Computed values

crystal & system & method & remark & result \\
\hline
Zr-N bond-breaking reaction in wet etching of an oxidized zirconium nitride surface (modeled as the cluster ZrF3-NH2) by aqueous HCl & 3 further explicit waters, etchant at 1 mol/L, its parts already together, a path on which the metal first binds the new group & ωB97M-V/C-PCM//B3LYP-D4 & this method missed its lab check; the metal has fewer neighbors than in many solids, so may react far more easily than its film; the metal may hold too few waters; ωB97M-V's barriers on metals are below measured ones & activation free energy at 25 °C (largest rise from the reactants or any earlier minimum) 38.0 kJ mol⁻¹; log10 k (Eyring, per bond, k in s⁻¹, 25 °C, 1 M preassociated etchant) 6.1 \\
water-phase oxidation of Si-Si in the silicon model cluster SiH(OH)2-SiH3 by peroxyacetic acid with HF & 3 further explicit waters, etchant at 1 mol/L, its parts already together, multistep oxidation & r2SCAN-D4/SMD//B3LYP-D4 & this method missed its lab check & activation free energy at 25 °C (largest rise from the reactants or any earlier minimum) 51.7 kJ mol⁻¹; log10 k (Eyring, per bond, k in s⁻¹, 25 °C, 1 M preassociated etchant) 3.7 \\
H3O⁺-mediated In–N bond hydrolysis in InCl2(H2O)–NHIn(OH)2(H2O) (InN cluster model) in aqueous solution & 3 further explicit waters, etchant at 1 mol/L, hydrolysis & PBE0-D3(BJ)/SMD//B3LYP-D4 & this method missed its lab check; the metal has fewer neighbors than in many solids, so may react far more easily than its film; the metal may hold too few waters; ωB97M-V's barriers on metals are below measured ones; forms with a further bridge, which can be much lower, were left out & activation free energy at 25 °C (largest rise from the reactants or any earlier minimum) 65.5 kJ mol⁻¹; log10 of the per-bond transition state theory rate in s⁻¹ at 25 °C in 1 M etchant 1.3 \\
Si–N bond cleavage by H3PO4 together with H3O⁺ in the silicon nitride cluster model Si(OH)3-NHSiH3 in aqueous solution & 3 further explicit waters, etchant at 1 mol/L, its parts already together, associative path & ωB97M-V/C-PCM//B3LYP-D4 & this method missed its lab check; ωB97M-V's Si-N barriers are far below those from measured etch rates & activation free energy at 25 °C (largest rise from the reactants or any earlier minimum) 44.1 kJ mol⁻¹; log10 k (Eyring, per bond, k in s⁻¹, 25 °C, 1 M preassociated etchant) 5.1 \\